Calculated properties

Calculations on the S$_{\mathrm{P}}$ defect (next to 3 Mo, 1 Ta and 2 W) in orthorhombic TaWMo$_{2}$P$_{4}$ (Amm2) (x_S = 25%) with DFT-r2SCAN yield a density of states within about 0.4 eV of the Fermi energy of 0.439 states/eV per atom.
Calculations on the Cl$_{\mathrm{S}}$ defect (next to 3 Zr) in hexagonal ZrMoS$_{4}$ (P$\bar{6}$m2) (1-in-16 doping, with -1.6% equibiaxial strain parallel to (0001)) with DFT (LDA) yield a density of states within about 0.4 eV of the Fermi energy of 0.268 states/eV per atom.
With BLYP, we obtain for FeSi-type ZrSb a density of states within about 0.4 eV of the Fermi energy of 0.476 states/eV per atom.
Calculations on rhombohedral titanium monocarbide (R$\bar{3}$m) (+3% biaxial strain in the (111) plane) with optB86b-vdW yield a density of states within about 0.4 eV of the Fermi energy of 0.159 states/eV per atom.